DFT results

According to HSEsol, a neutral Mo_Ru center in tetragonal Nb2MoRu [No. 123] (calculated in a cell of 32 atoms) has a DOS near EF (about ±0.4 eV) of 0.336 states/eV per atom. According to PBEsol, a (0001)-oriented slab of Ru2Co5 (thickness ≈ 14 Å, indexed as {111} in the underlying cubic cell, Fe substituted for the outermost Ru) has an average nearest-neighbor distance ⟨dNN⟩ of 2.448 Å, a vertical height h between the lowest and highest atoms of 11.76 Å and a nearest-neighbor distance between a substituted site and the rest of the film of 2.474 Å. At the HSE03 level, a neutral Ir_V center in tetragonal VWIr2 [No. 123] (calculated in a cell of 32 atoms) shows a DOS near EF (about ±0.4 eV) of 0.509 states/eV per atom. At the LDA level, tetragonal LaYBi(100) [No. 129] (d_slab = 11.5 Å) shows an E_vac − EF of 3.36 eV.